Computed values

Q: What does r²SCAN give for NiAuBi3 in P21/m (+4.5% shear strain between [010] and [001])?
A: The wavenumber of the lowest-lying optical phonon at the Brillouin zone centre (negative if imaginary) is 25.49 cm^-1.

Q: What does DFT-LDA give for Al₂P in P3̄m1, trigonal?
A: The wavenumber of the lowest-lying optical phonon at the Brillouin zone centre (negative if imaginary) is 114.1 cm^-1.

Task: estimate the GGA-PBEsol result for WAg5 in R32.
Answer: C44 27.22 GPa, isotropic Poisson ratio (VRH) 0.371, speed of sound (longitudinal, polycrystalline) 4.134 km s⁻¹, speed of sound (shear waves, polycrystal) 1.869 km s⁻¹ and Debye characteristic temperature from elastic data 247.2 K

Q: What does GGA-PBEsol give for ZrIrCuAl in F4̄3m, cubic?
A: The wavenumber of the lowest-lying optical phonon at the Brillouin zone centre (negative if imaginary) is 92.79 cm^-1.